## WMoRh2 (space group I4/mmm), neutral Mo-on-W antisite, 32-atom cell
DFT (r2SCAN) results
average outward displacement of the defect's nearest neighbors: 0.000 Å
greatest distance moved by any host atom: 0.007 Å

## RhNi<sub>2</sub>Al<sub>3</sub> (space group P4/mmm, #123)
DFT (PBEsol) results
enthalpy of formation: -0.80 eV atom⁻¹

## TiFe2Co5 (space group I4/mmm), (100) surface, 7.7 Å film
DFT (r2SCAN) results
remark: doubtful
total magnetic moment per atom: 1.68 μB per atom

## Mo2GaC (space group R3m), (11-20) surface, 4.5 Å film
SevenNet-l3i5 (machine-learned potential) results
surface energy per unit area: 1.92 J/m2

## RuIrCu<sub>2</sub>Al<sub>8</sub> (space group P422, #89), neutral Ir vacancy, 48-atom cell
DFT (PBEsol) results
average DOS within approximately ±0.4 eV of the Fermi level: 0.432 states/eV per atom

## CdGa<sub>2</sub>HfO<sub>6</sub> (11-20) (space group P-3m1, #164), 5.1 Å film
hybrid DFT (HSE06) results
conduction band minimum below the vacuum level: 3.18 eV

## Ru<sub>2</sub>Rh<sub>9</sub>Pt (space group P4/mmm, #123)
DFT (r2SCAN) results
lattice parameter along the a axis: 3.803 Å
lattice parameter c: 11.46 Å

## Cu2TlInS4 (space group I-4), Cd substituting for In, 1 in 4
hybrid DFT (HSE06) results
calculated maximum gap around the Fermi energy: 0.529 eV
calculated occupied-unoccupied gap: 0.000 eV